With GFN1-xTB (tight binding), we obtain for GeSi4C5 in I-4 (on the lattice of SnSi4C5) a direction-averaged hole mass mh (harmonic mean) of 0.699 mₑ.

Calculations on trigonal HgZnS2 in #156 with GGA-PBEsol yield a direction-averaged hole mass mh (harmonic mean) of 0.172 mₑ.

With PW91, we obtain for SnSi4C5 in R3m a direction-averaged hole mass mh (harmonic mean) of 0.595 mₑ.

Calculations on monoclinic GeSiO4 in #5 (using the SnSiO4 cell parameters) with DFT-LDA (remark: doubtful) yield a direction-averaged hole mass mh (harmonic mean) of 3.038 mₑ.

With GGA-PBEsol, we obtain for YAl3N4 in Pm-3m a direction-averaged hole mass mh (harmonic mean) of 0.410 mₑ.

Calculations on InGa3Se4 in P3m1 with r2SCAN+D3(BJ) yield a direction-averaged hole mass mh (harmonic mean) of 0.288 mₑ.

With GGA-PBEsol, we obtain for rock salt RbH ((001) biaxial strain, ε = -3%) a direction-averaged hole mass mh (harmonic mean) of 0.746 mₑ, an energy difference ΔE with respect to the unstrained lattice of 6.685 meV atom⁻¹ and a ⟨σ∥⟩ (tension positive) of -1.172 GPa.

With GGA-PBEsol, we obtain for Na2LiS3 in Amm2 (+2% biaxial strain in the (001) plane, other dimensions held) a direction-averaged hole mass mh (harmonic mean) of 0.906 mₑ, an energy difference ΔE with respect to the unstrained lattice of 3.102 meV atom⁻¹ and a ⟨σ∥⟩ (tension positive) of 1.413 GPa.

Calculations on orthorhombic BaSrZr2O6 in #38 with DFT-LDA yield a direction-averaged hole mass mh (harmonic mean) of 1.262 mₑ.

With GGA-PBEsol, we obtain for AlInGa2O6 in P-3m1 (remark: doubtful) a direction-averaged hole mass mh (harmonic mean) of 1.821 mₑ.

Calculations on monoclinic Y2Sc2AlN5 in #12 with r2SCAN meta-GGA yield a direction-averaged hole mass mh (harmonic mean) of 0.426 mₑ.

Calculations on monoclinic Sn3GeSe4 in #6 with r2SCAN+rVV10 yield a direction-averaged hole mass mh (harmonic mean) of 0.290 mₑ.